DFT results

PET-OMAD-S+D3(BJ) (machine-learned potential) predicts that Cu3VSSe3 [R3m] has a polycrystalline shear modulus in the Voigt-Reuss-Hill approximation of 24.26 GPa, a VRH-averaged elastic modulus E of 62.17 GPa, a single-crystal elastic constant C11 of 82.18 GPa, a single-crystal elastic constant C12 of 31.55 GPa, a single-crystal elastic constant C13 of 33.39 GPa and a single-crystal elastic constant C33 of 67.50 GPa. HSE06 gives Ba3PbCa4Te8 [I4/mmm] a calculated band gap of 2.49 eV.